When a bilayer of WSSe (S-W-Se from the bottom) on MoSSe (S-Mo-Se from the bottom) with its upper layer shifted 1/6 of the cell's long diagonal from AbA AcA stacking (sites lettered from the bottom, anions in capitals, strained to a common lattice, AbA BaB is at 1/3) is calculated with r2SCAN+rVV10 (remark: not checked against measurements), the energy relative to AbA BaB stacking is 43.91 meV per unit cell, the d_int (distance between the layers' facing atomic planes) is 3.526 Å and the electrostatic potential jump from the vacuum below to the vacuum above is 1420.6 mV.
When a bilayer of WSSe (Se-W-S from the bottom) on WSe2 with its upper layer shifted 5/6 of the cell's long diagonal from AbA AcA stacking (sites lettered from the bottom, anions in capitals, strained to a common lattice, AbA BaB is at 1/3) is calculated with r2SCAN+rVV10 (remark: not checked against measurements), the energy relative to AbA BaB stacking is 49.74 meV per unit cell, the d_int (distance between the layers' facing atomic planes) is 3.650 Å and the electrostatic potential jump from the vacuum below to the vacuum above is -699.1 mV.
We ran r2SCAN+rVV10 on a bilayer of MoSSe (Se-Mo-S from the bottom) on MoSSe (S-Mo-Se from the bottom) with its upper layer shifted 7/12 of the cell's long diagonal from AbA AcA stacking (sites lettered from the bottom, anions in capitals, AbA BaB is at 1/3) (remark: not checked against measurements) and found that its energy relative to AbA BaB stacking is 26.06 meV per unit cell and its d_int (distance between the layers' facing atomic planes) is 3.443 Å.
When an antiparallel bilayer of WSe2 midway between AbA BaB and AbA CbC stacking (sites lettered from the bottom, anions in capitals) is calculated with DFT-LDA (remark: not checked against measurements), the energy relative to AbA BaB stacking is 33.16 meV per unit cell and the d_int (distance between the layers' facing atomic planes) is 3.261 Å.
We ran HSE06-D3(BJ) on r2SCAN+rVV10 geometries on a bilayer of H-MoSTe (S-Mo-Te from the bottom) on WSe2 midway between AbA BaB and AbA CbC stacking (sites lettered from the bottom, anions in capitals, strained to a common lattice) (remark: not checked against measurements; sensitive to the layer spacing, which this method didn't relax) and found that its energy relative to AbA BaB stacking is 28.34 meV per unit cell.
We ran r2SCAN+rVV10 on a bilayer of MoSSe (Se-Mo-S from the bottom) on WSe2 with its upper layer shifted 5/6 of the cell's long diagonal from AbA AcA stacking (sites lettered from the bottom, anions in capitals, strained to a common lattice, AbA BaB is at 1/3) (remark: not checked against measurements) and found that its energy relative to AbA BaB stacking is 49.63 meV per unit cell, its d_int (distance between the layers' facing atomic planes) is 3.644 Å and its electrostatic potential jump from the vacuum below to the vacuum above is -747.4 mV.
We ran rev-vdW-DF2 on a bilayer of WSSe (S-W-Se from the bottom) on WSSe (Se-W-S from the bottom) in AbA AcA stacking (sites lettered from the bottom, anions in capitals) (remark: not checked against measurements; sensitive to the choice of valence shells) and found that its energy relative to AbA BaB stacking is 70.61 meV per unit cell and its d_int (distance between the layers' facing atomic planes) is 3.600 Å.
When a bilayer of MoSSe (S-Mo-Se from the bottom) on MoSe2 midway between AbA BaB and AbA CbC stacking (sites lettered from the bottom, anions in capitals, strained to a common lattice) is calculated with r2SCAN+rVV10 (remark: not checked against measurements), the energy relative to AbA BaB stacking is 20.41 meV per unit cell, the d_int (distance between the layers' facing atomic planes) is 3.290 Å and the electrostatic potential jump from the vacuum below to the vacuum above is 645.7 mV.